First-principles data

When H-atom loss on electron ionization of gaseous FeH(CO)₃ (products: Fe(CO)₃⁺ + H + 2 e⁻) is calculated with r2SCAN-D4//ωB97X-D3(BJ) (remark: not checked against measurements), the thermochemical threshold energy at 0 K is 10.43 eV.

We ran B2GP-PLYP-D3(BJ)//ωB97X-D3(BJ) on the gas-phase ion-pair formation e⁻ + WCp(CO)2(NO) → WCp(CO)(NO)⁻ + CO⁺ + e⁻ (remark: not checked against measurements; spin-contaminated) and found that its thermochemical threshold energy at 0 K is 15.47 eV.

When the gas-phase dissociative ionization e⁻ + GaMe2(O2CH) → GaMe(O2CH) + CH3⁺ + 2 e⁻ is calculated with ωB97M-V//ωB97X-D3(BJ) (remark: not checked against measurements), the thermochemical threshold energy at 0 K is 13.08 eV.

We ran ωB97M-V//ωB97X-D3(BJ) on electron-impact ion-pair formation from gas-phase TiF₂(NH₂) giving TiF(NH₂)⁺ and F⁻ (remark: not checked against measurements) and found that its thermochemical threshold energy at 0 K is 10.11 eV.

When the gas-phase dissociative ionization e⁻ + GaMe2(CH2Ph) → GaMe(CH2Ph) + CH3⁺ + 2 e⁻ is calculated with B2GP-PLYP-D3(BJ)//ωB97X-D3(BJ) (remark: not checked against measurements), the thermochemical threshold energy at 0 K is 12.92 eV.

When the gas-phase dissociative electron attachment e⁻ + InMe2(NCO) → InMe2 + NCO⁻ is calculated with PBE0-D3(BJ)//ωB97X-D3(BJ) (remark: not checked against measurements), the thermochemical threshold energy at 0 K is 0.70 eV.

We ran ωB97M-V//ωB97X-D3(BJ) on the gas-phase ion-pair formation e⁻ + MnMe(CO)4 → Mn(CO)4⁺ + CH3⁻ + e⁻ (remark: not checked against measurements; far from the other functionals; a ground state's spin is unsure) and found that its thermochemical threshold energy at 0 K is 8.75 eV.

We ran B2GP-PLYP-D3(BJ)//ωB97X-D3(BJ) on the electron-attachment-induced fragmentation of vapor-phase RhCl(OH) into Rh(OH)⁻ and neutral Cl (remark: not checked against measurements; a ground state's spin is unsure) and found that its thermochemical threshold energy at 0 K is 2.50 eV.